Calculated properties

At the r2SCAN level, Ag2CdCl6Cu (P1, triclinic) shows a magnetic moment of 0.00 μB/atom.

At the r2SCAN level, MnSiZr (P4/nmm, tetragonal) shows a nearest neighbours (Mn–Si) of 2.50 Å and a nearest neighbours (Zr–Si) of 2.77 Å.

At the r2SCAN+rVV10 level, AuNaPbS2 (P2/c, monoclinic) shows an energy above hull of 38 meV/atom, a cohesive energy of 3.52 eV/atom, a density of 6.68 g/cm³ and a formation energy with spin-orbit coupling of -0.625 eV/atom.

At the r2SCAN level, Al2CoIr2PdTi2 (P-4m2, tetragonal) shows a mean Bader charge (Ti) of 1.53 e, a mean Bader charge (Co) of -0.60 e, a mean Bader charge (Ir) of -2.62 e, a mean Bader charge (Pd) of -1.10 e and a mean Bader charge (Al) of 1.94 e.

According to r2SCAN+rVV10, CuLaSrTe3 (Pnma, orthorhombic) has a formation energy of -1.46 eV/atom.

At the r2SCAN level, BaMo2O4(PO4)2 (P21/c) shows an electron density of states mass of 14 m_e, an effective density of conduction states at 300 K of 1.2e+21 per cm³, a distance to the next conduction band of 0.00 eV, a hole mass of 9.6 m_e, a hole density of states mass of 14 m_e and an effective density of valence states at 300 K of 1.3e+21 per cm³.

At the r2SCAN+rVV10 level, Cl9K2O2Pr4 (P21/m, monoclinic) shows a nearest neighbours (Pr–O) of 2.33 Å, a nearest neighbours (Pr–Cl) of 2.87 Å and a nearest neighbours (K–Cl) of 2.98 Å.

At the r2SCAN+rVV10 level, BaSrGeSe4 (P21/m) shows a field gradient Vzz (Ba) of 4.25 ×10²¹ V/m², a field gradient's asymmetry (Ba) of 0.64, a quadrupole coupling size (Ba) of 24.3 MHz, a highest NQR line (Ba) of 12.9 MHz, a field gradient Vzz (Sr) of -3.32 ×10²¹ V/m² and a field gradient's asymmetry (Sr) of 0.89.